Compound; Symmetry; System; Functional; Remark; Transition level above valence band (0/-1) [eV]; Transition level below conduction band (0/-1) [eV]; Transition level above valence band (-1/-2) [eV]; Transition level below conduction band (-1/-2) [eV]; Transition level above valence band (-2/-3) [eV]; Transition level below conduction band (-2/-3) [eV]
orthorhombic scandium vanadium oxide ScVO4; Cmcm; vacancy on the vanadium sublattice (v_V); r²SCAN with HSE06 band edges; further charges may be stable; 2.56; 2.06; 2.81; 1.82; 3.89; 0.74